Formula  Space group  Case  Functional  Remark  Result
interstitial H in amorphous In-Ga-Zn-O with an In:Ga:Zn atomic ratio of 1:1:4  -  -  r2SCAN meta-GGA  a learned potential made the glass; not checked against measurements; the RPA puts such levels lower in energy; some of its traps are shallow in r2SCAN, and may ionise in a larger cell  σ[ε(+1/-1)], site-to-site 0.20 eV; standard deviation over sites of the transition level ε(+1/-1), including any exothermic hop at each charge 0.22 eV
ZrO2 + 3.12 at.% La + 3.12 at.% Ta (cation basis), orthorhombic Pbca, antipolar  -  stress-free, one quasi-random Zr30LaTaO64 cell  r²SCAN+rVV10  not checked against measurements  energy relative to the polar orthorhombic Pca2_1 phase -14.8 meV per formula unit
OH-terminated amorphous InGaZnO4 (6.9 OH nm⁻²)  -  F atom (in F4HOW; bonded to W; accepting an H bond from O; one of 4 alike) of the adsorbed product of the step O-WF5* + H2O → O-WF4(OH)* + HF (earlier: WF6 binds at O-H and loses F as HF), coverage 0.86 per nm²  HSE06 ΔSCF on r²SCAN+rVV10 geometries  its lab check passed, but had no case like this; one small patch, and a learned potential made the glass; the surface is metastable, as it has a lower form; the product may have lower forms  EB(F 1s) (adsorbate-free surface E_vac = 0, calibrated to one experimental line) 689.95 eV
gaseous SiS2  -  name: silicon disulfide  ωB97M-V//ωB97X-D3(BJ)  -  IE_v 10.33 eV; adiabatic IP 10.26 eV
H loss from cyclo[C(CHCH)CHCHCHCHCH]* to the surface, giving cyclo[C(CHC)CHCHCHCHCH]* + H*, on Ru(0001)  -  -  rev-vdW-DF2  -  d(C–H) at the transition state for the bond being cleaved 1.58 angstrom; rigid-slab imaginary frequency at the first-order saddle point, given as a positive number 804 cm^-1; q_ads(TS), net Bader charge -0.84 e; E_ZPE(TS) − E_ZPE(IS) -0.11 eV
H2O2 adsorbed on Cl-terminated Si(100)-(2×1) with one Cl per dimer atom  -  coverage 0.85 per nm², reacted: split into OH2 (unbound) and O (on Si), 1 O-O and 1 O-H bonds opened and 1 O-H bond formed  HSE06-D3//r²SCAN+rVV10  not checked against measurements; other products may be lower  reactive adsorption energy from the gas (negative if exothermic) -5.38 eV
Ir  Fm-3m  dissolved Ru  optB86b-vdW on r²SCAN geometries  the same calculation in r2SCAN missed its lab check on differences between solutes  Q_vac (equilibrium, from the most stable site) 4.51 eV
gas-phase dissociative electron attachment e⁻ + SiEt3 → SiEt2 + C2H5⁻  -  -  B2GP-PLYP-D3(BJ)//ωB97X-D3(BJ)  not checked against measurements  thermodynamic threshold energy at 0 K 2.86 eV